DFT results

At the r²SCAN level, La2MgZnS5 (Cmc21) shows a shear modulus of 40.1 GPa, a Young's modulus of 102 GPa, a Poisson ratio of 0.28, a density of 4.53 g/cm³, a hydrostatic bulk modulus of 76.1 GPa and a universal anisotropy index of 0.13. At the HSE06 level, CaRu₂O₆ (No. 162) shows a calculated least direct gap of 2.52 eV.